Computed values

DFT-r2SCAN gives a neutral vacancy on the molybdenum sublattice (V_Mo) in MoAlB MAB phase (30-atom supercell, referenced to the pure elements) a formation energy of 2.8 eV.

PBE+D3 predicts that neutral gallium on the arsenic site (Ga_As) (next to 3 Ga and 1 In) in InGa2SbAs2 (P3m1, no. 156) (24-atom supercell, referenced to the pure elements) has a formation energy of 1.4 eV.

PET-OMat-S (machine-learned potential) gives a neutral vacancy on the silicon sublattice (V_Si) (site 3 of 6) in Si3CGe2 (Cm, no. 8) (36-atom supercell, referenced to the pure elements) a formation energy of 1.3 eV.

DFT-PBE gives a neutral vacancy on the magnesium sublattice (V_Mg) (site 1 of 2) in Mg2GeSiO6 (R3, no. 146) (40-atom supercell, referenced to the pure elements) a formation energy of 8.4 eV.